Calculated properties

According to DFT (LDA), B-doped wurtzite AlN with B on 16.7% of cation sites ((0001) film at +1% biaxial strain, one quasi-random Al40B8N48 cell, lowest unconstrained path found for polarization reversal in 48 formula units) (remark: not checked against measurements) has a ferroelectric switching barrier of 81.6 meV per formula unit.
At the DFT-PBEsol level, polar orthorhombic (Pca21) Hf0.5Zr0.5O2 with Ca on 3.12% of the cation sites and compensating vacancies on 1.56% of the O sites ((001) film at +3% biaxial strain, one quasi-random Zr16Hf15CaO63 cell, uniform polarization reversal with oxygen crossing the cation planes, through Pbcm) (remark: not checked against measurements) shows a ferroelectric switching barrier of 157.4 meV per formula unit, an energy of the switched state relative to the initial state, with the dopant sites unchanged of 0.7 meV per formula unit and a Psp (half the switching charge along c) of 71.0 μC cm⁻².